Simulation summary

[r2SCAN on r2SCAN+rVV10 geometries] bare W(110), surface W atom (bonded to 10 W, and to F of the adsorbate; level with the adsorbate-free surface's top heavy atom; one of 4 alike) beside the adsorbed product of the step WF6 → WF5* + F*, coverage 0.88 per nm² (remark: the product may have lower forms): Bader atomic charge q(W) in the electronic ground state = 0.25 e, Bader atomic charge q(W) in the core-hole final state, hole charge counted = -0.28 e, highest minus lowest initial-state W 4f7/2 core-level shift (CLS) among like atoms = 0.08 eV